First-principles data

Within LAK on r²SCAN geometries, an O atom (neighbours Ga at 1.92 Å (which has 4 O), Zn at 2.00 Å (4 O), In at 2.14 Å (4 O), Zn at 2.24 Å (5 O); 2.98 Å from the defect) at an O vacancy (charge +1; the missing O was bonded to 3 In and 1 Zn; nearest metals In at 1.9 Å, Zn at 2.2 Å, In at 2.3 Å, In at 2.4 Å and Ga at 3.3 Å) in amorphous oxide with a metal composition of In:Ga:Zn = 2:1:1 (remark: a learned potential made the glass; this form is never the stable one in HSE06) is found to have a N_s↑ − N_s↓ in the atom's PAW sphere of 0.006 electrons and a l = 1 projected spin population in the atom's PAW augmentation sphere of 0.079 electrons. CCHOH(ads) → CCHO(ads) + H(ads) on the Ir(111) surface was studied in RPBE//rev-vdW-DF2, where its activation energy (E_a) relative to the adsorbed reactant state equals 0.53 eV.